First-principles data

We ran rev-vdW-DF2 on Ru(acac)2(CO)$_{2}$* → Ru(acac)2(CO)* + CO* on Al-modified Ru(0001) (Al coverage 13.2 nm⁻²) (1.59 nm² cell, acac: acetylacetonate) (remark: this method missed its lab check on clean surfaces' barriers; the barrier may be far too high, as the path may not begin at the reactant's lowest pose; the surface itself rearranges; the search may have missed a lower arrangement of the layer) and found that its transition-state energy referenced to the vapour-phase reactant is -1.88 eV.